DFT results

LDA predicts that the (010) surface of CaTi2N3 in Immm (4.1 Å film) has an E$_{vac}$ − E$_{F}$ of 2.4 eV.

TM predicts that Nb substituting for La in rhombohedral LaAlO3 in R-3c (1 in 8) (remark: doubtful: it includes the strain energy of another functional's geometry) has an energy of substitution of 6.6 eV.